First-principles data

Compound	Space group	Method	Result
Ce$_2$Co$_{15}$Ga$_2$	R$\bar{3}$m	r²SCAN	E$_{form}$ -0.07 eV/atom
YbPtGa	Pnma	r²SCAN	44 component of the elastic stiffness tensor in Voigt notation 50.9 GPa; 55 component of the elastic stiffness tensor in Voigt notation 27.4 GPa; 66 component of the elastic stiffness tensor in Voigt notation 19.6 GPa
ZnMnO$_3$	R$\bar{3}$	HSE	theoretical electronic band gap 3.30 eV
Zr$_2$FeNiSb$_2$	I$\bar{4}$2d	r²SCAN	n(Sb 5s) per atom summed over filled states 1.5; centroid of the occupied Sb 5s PDOS (E$_{VBM}$ = 0) -10.09 eV; n(Sb 5p) per atom summed over filled states 3.7; centroid of the occupied Sb 5p PDOS (E$_{VBM}$ = 0) -3.55 eV
Pt6GaSn	P4/mmm	r²SCAN	plasma energy 2.71 eV; rms Fermi velocity ⟨v_F²⟩^(1/2) 3.01 ×10⁵ m/s; figure of merit ρ$_{0λ}$ 21.8 ×10⁻¹⁶ Ω m²; minimum plasma frequency 2.63 eV; maximum plasma frequency 2.74 eV; ρλ product along the best axis 21.2 ×10⁻¹⁶ Ω m²
Sr$_3$Mg$_7$Pd$_4$	C2/m	r²SCAN	CIELAB lightness 88; a* (CIELAB colour) -1; color parameter b* 10; C* value in CIELAB color space 10
La$_2$LuSe$_3$	P$\bar{3}$m1	r2SCAN+rVV10	ε′(633 nm) -2.7; imaginary permittivity ε″ at 633 nm 3.0
Pb$_2$In(PO$_4$)(P$_2$O$_7$)	P2$_1$/c	r²SCAN	average net Bader charge per Pb atom 1.56 e; average net Bader charge per In atom 2.12 e; average net Bader charge per P atom 3.87 e; average net Bader charge per O atom -1.53 e
SrMg$_3$Zn$_2$	C2/m	r²SCAN	worst-axis ρ$_{0λ}$ 19.5 ×10⁻¹⁶ Ω m²
Mg$_5$TiPt$_6$	Immm	r²SCAN	CIELAB lightness 83; a* (CIELAB colour) -1; color parameter b* 4; C* value in CIELAB color space 4
C$_2$P$_4$O$_4$S$_4$F$_4$	P2/c	r2SCAN+rVV10	average net Bader charge per C atom 0.29 e; average net Bader charge per P atom 3.02 e; average net Bader charge per O atom -1.58 e; average net Bader charge per S atom -0.93 e; average net Bader charge per F atom -0.66 e
CdTiTeO$_6$	P$\bar{3}$1c	r²SCAN	V$_{zz}$(Cd) -0.58 ×10²¹ V/m²; EFG asymmetry parameter η at the Cd site 0.00; V$_{zz}$(Ti) 2.58 ×10²¹ V/m²; EFG asymmetry parameter η at the Ti site 0.00; size of the Ti NMR quadrupolar coupling C$_Q$ 15.4 MHz; position of the highest-frequency peak in the titanium NQR spectrum 3.30 MHz
Sc$_2$IrPd$_3$Si$_4$	P$\bar{4}$m2	r²SCAN	worst-axis ρ$_{0λ}$ 15.1 ×10⁻¹⁶ Ω m²
TmPtAs	P6$_3$/mmc	r²SCAN	E$_{form}$ -1.35 eV/atom
TlCeMo2O8	P-3m1	r2SCAN+U	n(Ce 4f) per atom summed over filled states 1.2; centroid of the occupied Ce 4f PDOS (E$_{VBM}$ = 0) -0.31 eV; n(Mo 4d) per atom summed over filled states 3.4; centroid of the occupied Mo 4d PDOS (E$_{VBM}$ = 0) -6.24 eV; n(O 2p) per atom summed over filled states 4.7; centroid of the occupied O 2p PDOS (E$_{VBM}$ = 0) -4.57 eV
C$_4$H$_{12}$N$_2$NiO$_6$S$_2$	P2$_1$/c	r2SCAN+rVV10	n(C 2p) per atom summed over filled states 3.1; centroid of the occupied C 2p PDOS (E$_{VBM}$ = 0) -5.63 eV; n(O 2p) per atom summed over filled states 4.9; centroid of the occupied O 2p PDOS (E$_{VBM}$ = 0) -4.00 eV; n(S 3p) per atom summed over filled states 1.4; centroid of the occupied S 3p PDOS (E$_{VBM}$ = 0) -7.29 eV
Sr2Pd6Ge	C2/m	r²SCAN	mean atomic volume 19.1 Å³/atom
MgAgZnAl	F$\bar{4}$3m	r²SCAN	ε′(633 nm) -43; imaginary permittivity ε″ at 633 nm 29
AcNpO5	Immm	r²SCAN	conduction-band density-of-states effective mass 39 m0; effective density of states at the conduction band edge at 300 K 6e+21 cm^-3; energy of the next conduction band above the lowest one 0.41 eV; m$_h$* 1.5 m0; density of states effective mass of holes 2.2 m0; valence-band effective DOS at 300 K 8.1e+19 cm^-3
Sr$_3$CuMnO$_6$	C2/c	r2SCAN+U	46 component of the elastic stiffness tensor in Voigt notation -8.4 GPa
Y$_2$Pd$_4$Ga$_3$Ge	P$\bar{4}$m2	r²SCAN	small-sphere absorption in water over the 400–700 nm range 25 μm²/μm³; small-sphere absorption in water over the 700–1350 nm range 4.7 μm²/μm³
monoclinic nickel diphosphide	-	r²SCAN	V$_{zz}$(Ni) -3.78 ×10²¹ V/m²; EFG asymmetry parameter η at the Ni site 0.29; size of the Ni NMR quadrupolar coupling C$_Q$ 14.8 MHz; position of the highest-frequency peak in the nickel NQR spectrum 7.51 MHz; V$_{zz}$(P) -6.92 ×10²¹ V/m²; EFG asymmetry parameter η at the P site 0.54
C$_{16}$H$_{39}$NaO$_6$Si$_3$	R3	r2SCAN+rVV10	ratio of bulk to shear moduli (K/G) 1.81; longitudinal wave speed c$_L$ 3.34 km/s; transverse acoustic velocity 1.89 km/s; mean acoustic wave velocity 2.10 km/s; T$_{Debye}$ 304 K; minimum lattice thermal conductivity κ$_{min}$ 0.94 W/(m K)
Sr6Pd2Au	P-31m	r²SCAN	reflectance at 450 nm 45 %; reflectance at 550 nm 66 %; reflectance at 633 nm 65 %; reflectance at 650 nm 66 %